Simulation summary

gamma′-TiCo3 (-2.4% (111) biaxial strain) was studied in MACE-MPA-0 (machine-learned potential), where its lowest optical phonon frequency at Γ (imaginary shown as negative) equals 158.2 cm-1.
KNaPbHgCl6 in #146 was studied in PET-MAD-S 1.6 (machine-learned potential), where its G_VRH equals 5.40 GPa, its Young's modulus (Voigt–Reuss–Hill average) equals 15.16 GPa, its stiffness matrix element C11 equals 36.44 GPa, its stiffness matrix element C12 equals 25.05 GPa, its stiffness matrix element C13 equals 21.67 GPa and its stiffness matrix element C33 equals 31.60 GPa.
Within PET-OMat-S (machine-learned potential), Cr2InB in #194 is found to have a G_VRH of 88.66 GPa, a Young's modulus (Voigt–Reuss–Hill average) of 214.1 GPa, a stiffness matrix element C11 of 220.7 GPa, a stiffness matrix element C12 of 33.32 GPa, a stiffness matrix element C13 of 84.77 GPa and a stiffness matrix element C33 of 276.0 GPa.
Within DSH, SrSiSO6 in #149 is found to have a theoretical energy gap of 8.48 eV.
Within hybrid DFT (HSE06), Ga3AlBSb5 in Imm2 is found to have a theoretical energy gap of 0.57 eV.
SrRuO4F in C2/m (on the lattice of CaRuO4F) was studied in AM05, where its magnetic moment equals 0.15 μ_B/atom.
Within hybrid DFT (HSE06), BNbO4 in I-4 is found to have a ΔH_f of -2.59 eV/atom.
KRhSe2 in #164 was studied in MACE-MPA-0 (machine-learned potential), where its lowest optical phonon frequency at Γ (imaginary shown as negative) equals 75.04 cm-1.
Sc2Al2BiSb in #107 was studied in DFT (PBEsol), where its theoretical energy gap equals 0.00 eV.
Within rev-vdW-DF2, MgGa2Se4 in #166 (remark: without LO-TO splitting) is found to have a highest optical phonon frequency at Γ of 310 cm-1.
Co2Al2SiGe in #74 was studied in PBEsol+SOC, where its electronic density of states near the Fermi level (within about 0.4 eV) equals 0.470 states/eV per atom, its maximum spin magnetic moment on a single atom equals 0.436 μ_B and its largest absolute orbital contribution to an atom's magnetic moment equals 0.020 μ_B.
Within r²SCAN+D3(BJ), InGaAl2N4 in Cm is found to have a theoretical energy gap of 2.17 eV.
Within HSE12s, Fe2Ni2Al in #166 is found to have an electronic density of states near the Fermi level (within about 0.2 eV) of 0.332 states/eV per atom, a spin polarisation of the electronic states near the Fermi level of -41.50 % and a maximum spin magnetic moment on a single atom of 3.406 μ_B.
W3ZrTi2N6 in #123 was studied in hybrid DFT (HSE06), where its electronic density of states near the Fermi level (within about 0.4 eV) equals 0.412 states/eV per atom.
Within mBEEF, rock-salt SrO (+2.25% [001] uniaxial strain, lateral dimensions fixed) is found to have an E_strain of 3.559 meV atom⁻¹ and an axial stress under uniaxial loading (tensile positive) of 3.230 GPa.
Sc3InN4 in #47 (-1.2% (010) biaxial strain) was studied in DFT (r2SCAN), where its a-axis lattice constant equals 3.186 angstrom, its unit-cell edge length b equals 4.596 angstrom, its c lattice constant equals 6.340 angstrom, its crystal density equals 5.468 g/cm³, its mean nearest-neighbour distance equals 2.235 angstrom and its minimum first-shell distance around Sc equals 2.204 angstrom.
Within PET-OMat-S (machine-learned potential), Hf2ZrTa3Ti6 in Cmmm is found to have a ΔH_f of 0.07 eV/atom.
Within PET-OMAD-S (machine-learned potential), Hf2ScN in #194 (+2.4% [11-20] uniaxial strain, lateral dimensions fixed) is found to have an E_strain of 6.573 meV atom⁻¹ and an axial stress under uniaxial loading (tensile positive) of 4.972 GPa.
Within hybrid DFT (HSE06), spinel CdIn2O4 in Fd-3m (-2.4% biaxial strain in the (111) plane) is found to have a theoretical energy gap of 2.59 eV.
Sc4Zn3CdSn4 in #44 was studied in rev-vdW-DF2, where its electronic density of states near the Fermi level (within about 0.4 eV) equals 0.435 states/eV per atom.
Ce2O2Se in #164 was studied in DFT (PBEsol), where its ΔH_f equals -2.97 eV/atom.
dolomite-type BaB2SnO6 was studied in MACE-MPA-0 (machine-learned potential), where its ΔH_f equals -2.56 eV/atom.
Sc2RuNi in #225 was studied in hybrid DFT (HSE06), where its average volume per atom equals 15.9 Å³/atom.
Within DD-RSH-CAM, Lu2HfO5 in #15 (same cell size and shape as Lu2TiO5) is found to have a theoretical smallest direct gap of 7.953 eV.